{"compound": "CmSiBO5", "space_group": "P31, trigonal", "method": "r²SCAN", "net magnetic moment [μB per formula unit]": 2.33, "saturation magnetic polarisation J_s [T]": 0.31}
{"compound": "BaRhH3", "space_group": "C2221, orthorhombic", "method": "HSE", "theoretical band gap E_g [eV]": 1.45}